First-principles data

Pt₆SiGe₂ in No. 174 by rSCAN (remark: doubtful: it includes the strain energy of another functional's geometry) → ΔH_mix relative to Pt₂Ge (P6̄2m) and Pt₂Si (P6̄2m) 3.524 meV/atom